Q: What does DFT (PBEsol) give for AuPTe (Cm, No. 8)?
A: The shortest Au–neighbor distance in the first coordination shell is 2.453 angstrom and the longest Au–X distance (X = first-shell neighbor) is 3.124 angstrom.

Task: estimate the DFT (r2SCAN) result for InAuNi4 (C2/m, No. 12).
Answer: shortest Au–neighbor distance in the first coordination shell 2.626 angstrom and longest Au–X distance (X = first-shell neighbor) 2.742 angstrom

Q: What does DFT (r2SCAN) give for AuNaTe2 (C2/m, No. 12)?
A: The shortest Au–neighbor distance in the first coordination shell is 2.686 angstrom and the longest Au–X distance (X = first-shell neighbor) is 2.686 angstrom.

Q: What does HSE06+D3 give for AuCl3 (P21/c)?
A: The shortest Au–neighbor distance in the first coordination shell is 2.241 angstrom and the longest Au–X distance (X = first-shell neighbor) is 2.345 angstrom.